Calculated properties

We ran DFT (PBEsol) on the band of the Hf-Cl stretch of Cl bonded to Hf (mixed with the motion of the slab's own bonds; 3 modes per cell) at the reacting site after the step Al-O-H* + HfCl4 → Al-O-HfCl3* + HCl (earlier: AlMe3 monomer binds at O-H and loses Me as CH4, then H2O replaces the grafted group's Me with OH, releasing CH4 (twice)) on α-cristobalite SiO2(101) with 4.9 single silanols per nm² (1.6 nm² cell) (remark: not checked against measurements; the product may have lower forms; less sure, as it couples to atoms that were held) and found that its I_IR per cell (E ⊥ surface) is 3.5 km/mol.